DFT results

Task: estimate the r2SCAN meta-GGA result for the (20-23) surface of MnAl2Si (P63/mmc).
Answer: surface energy γ 1.6 J/m^2

Q: What does r2SCAN meta-GGA give for the (1 0 0) monoclinic Ta4InBi3O16 surface (P2) (remark: may be polar)?
A: The surface energy γ is 1.5 J/m^2.

Q: What does r2SCAN meta-GGA give for the (1 0 0) orthorhombic Ti3Zr2Pb5O15 surface (Pmm2)?
A: The surface energy γ is 0.8 J/m^2.

Task: estimate the r2SCAN+rVV10 result for the (101) surface of NaCaAs (P4/nmm).
Answer: surface energy γ 0.4 J/m^2

Q: What does r2SCAN meta-GGA give for the (0 0 1) triclinic IrMg2CuO6 surface (P1)?
A: The surface energy γ is 0.9 J/m^2.

Q: What does r2SCAN meta-GGA give for the (1 1 2) tetragonal SnLi2N2 surface (I-42d) (remark: may be polar)?
A: The surface energy γ is 1.5 J/m^2.

Task: estimate the r2SCAN meta-GGA result for the (21-31) rhombohedral AlFe8 surface (R-3).
Answer: surface energy γ 2.5 J/m^2

Task: estimate the r2SCAN meta-GGA result for the (104) surface of CaMnFeGe2 (I-4m2).
Answer: surface energy γ 1.1 J/m^2